Simulation summary

| crystal | case | functional | remark | portion of the band attributable to the stated motion [%] |
|---|---|---|---|---|
| α-cristobalite SiO2(101) with 4.9 single silanols per nm² | band of the torsion of OH bonded to Si (one mode per cell) at the reacting site after the step O-H* + SiMe3(OMe) → O-SiMe2(OMe)* + CH4, 1.6 nm² cell | r2SCAN+rVV10 | the product may have lower forms; less sure, as it couples to atoms that were held | 72 |